Simulation summary

In4Ga3As7 in P1, neutral In-on-Ga antisite (site 2 of 2), 28-atom cell by GGA-PBEsol => calculated gap between filled and empty levels 0.026 eV
Ru3Ga in P63/mmc, (0001) surface, 8.6 Å film by optB88-vdW => work function 5.0 eV
ZrSn$_{2}$S$_{6}$ in C2/m, freestanding sheet, N = 2 layers by MACE-MPA-0+D3(BJ) (machine-learned potential) => cleavage energy 0.4 J/m2
PbSn4SeTe4 in I4mm, (100) surface, 9.0 Å film by r2SCAN+rVV10 => electron affinity 4.1 eV
ordered AlP$_{0.5}$As$_{0.5}$ in P3m1 by HSE06@PBE => calculated smallest direct gap 2.697 eV
periclase (MgO), (001) slab, thickness t = 4.2 Å by r²SCAN => ionization energy 5.5 eV; vs experimental value: MgO (Fm-3m): ionisation energy = 6.7 eV (MIES)
PbZnSe2 in R3m, sheet, 2 layers by HSE03 => calculated band gap 1.4 eV
WSeTe, neutral Se-site vacancy (VSe) in a sheet, calculated in a cell of 36 atoms by r²SCAN => height between the outermost atoms 3.681 Å, mean outward shift of the defect site's first shell of neighbours -0.085 Å, largest shift of a host atom 0.193 Å